DFT results

Calculations on Pm-3m NbIr3(100) on Fm-3m LaSe(100) with r²SCAN+rVV10 yield a work of separation of 2.81 J/m², a shortest distance across of 2.56 Å and a contact potential of 2.67 eV.

With r²SCAN+rVV10, we obtain for a film of Fe3Al2Si4(010) on ZrSiS(001) a work of separation of 1.04 J/m², a shortest distance across of 2.26 Å and a contact potential of -0.774 eV.

With r²SCAN+rVV10, we obtain for CuPt-ordered Ga2AsP in R3m a net magnetic moment of 0.00 μB per atom.

Calculations on the junction between In0.25Al0.25Ga0.5As and Zn0.125Mg0.875S0.0625Se0.9375, coherently strained to (110)-oriented In0.25Ga0.75As with HSE06+SOC yield a hole barrier from the first layer into the second of 1.65 eV, a calculated first layer's gap of 1.31 eV and a calculated second layer's gap of 3.32 eV.

Calculations on CuAlS2(101) deposited on Si(110) with r²SCAN+rVV10 with HSE06 band edges yield a valence offset (film less substrate) of -0.909 eV and a conduction offset (film less substrate) of 1.11 eV.

With r²SCAN+rVV10 with HSE06 band edges, we obtain for triclinic HfZrO4(101) [baddeleyite (-101)] deposited on As2Se3(010) a valence offset (film less substrate) of -2.36 eV and a conduction offset (film less substrate) of 1.04 eV.

With r²SCAN+rVV10, we obtain for a film of fcc Co(100) on SrMg2Bi2(0001), lattice match 3 (remark: this method failed a lab check: work of separation) a work of separation of 1.62 J/m².

Calculations on Pm-3m ZrIr3(100) on Fm-3m MgSe(100) with r²SCAN+rVV10 with HSE06 band edges (remark: this method failed a lab check: a barrier's change between two metals on one substrate) yield an electron barrier of 1.38 eV and a hole barrier of 1.16 eV.

With r²SCAN+rVV10 with HSE06 band edges, we obtain for ZnGeN2(010) deposited on ZnSe(110) a valence offset (film less substrate) of -0.793 eV and a conduction offset (film less substrate) of 0.129 eV.

With r²SCAN+rVV10, we obtain for the Mg(0001)–single-layer Sb2Te3 interface a unrelaxed work of separation of 0.767 J/m², a spacing of 2.53 Å, a work function of the contact of 3.83 eV and a change of vacuum level on adding the sheet of 0.359 eV.

With r²SCAN+rVV10 with HSE06 band edges, we obtain for CaO(100) deposited on Mg2PN3(100) a valence offset (film less substrate) of -1.44 eV and a conduction offset (film less substrate) of -1.28 eV.

Calculations on I4/m Nb5Te4(110) on P4mm BaTiO3(210) with r²SCAN+rVV10 (remark: this method failed a lab check: work of separation) yield a work of separation of 0.844 J/m².